Calculated properties

Crystal, Space group, Method, Mean P–neighbor distance (3 nearest neighbors) [Å], Mean As–neighbor distance (3 nearest neighbors) [Å]
Cs2K2Cd4AsP3, Cm, DFT (r2SCAN), 2.557, 2.610